{"formula": "zinc-blende GeSi", "case": "iron in an interstitial position (Fe_i), ordered configuration, +1 charge state, 3 unpaired spins", "xc": "r²SCAN", "remark": "rough, as its electronic state depends on the k-points", "distance from Fe to Ge (the 4th to 6th nearest Ge) [Å]": 2.86, "stretching force constant between Fe and Ge (the 4th to 6th nearest Ge) [eV/Å²]": 1.2}